Calculated properties

DFT (r2SCAN) run on Zr3NiIr2Ga2Al (space group Amm2) finished: L* (CIELAB colour) = 78, color coordinate a* = -1, CIELAB b* = 0.00, chroma (C*ab) = 1
DFT (r2SCAN) run on Y2VCoSi2C (space group Cm) finished: L* (CIELAB colour) = 74, color coordinate a* = 0.00, CIELAB b* = 1, chroma (C*ab) = 1